DFT results

self-supporting (100)-cut sheet of tetragonal anatase (I41/amd) TiO₂ made up of 8 layers of cations, 2×1 cell, with 7 H2O taken up on each face per 72 Å² cell / LDA on r2SCAN+rVV10 geometries (remark: not checked against measurements; these methods wrongly put other TiO2 phases below rutile) / formation energy from bulk rutile (P42/mnm) and free H₂O molecules at 0 K: -309.6 meV per cation / bulk energy of the corresponding polymorph with respect to rutile (P42/mnm): -35.8 meV per cation